Calculations on 1.3×10²¹ cm⁻³ Zn-doped SiC (polytype 4H, P63mc, C-site dopant fraction 2.78%) (ordered neutral h-site dopants, 4 Si neighbors, undoped-host lattice (r2SCAN), site sym. 3m, w/o SOC) with TASK on r2SCAN geometries (remark: not checked against measurements; another form is close in energy, and other methods may prefer it) yield a share of the conduction band edge on Zn of 5.0 % and a spin splitting of the conduction band edge (minority minus majority) of 0.006 eV.